Computed values

Calculations on AgTaO3 (R-3, rhombohedral) with a fit to the RPA's screening (on r2SCAN's bands) yield an inverse screening length of 1.40 Å⁻¹.
With a fit to the RPA's screening (on r2SCAN's bands), we obtain for BaSrScGaO5 (C2) an inverse screening length of 1.39 Å⁻¹.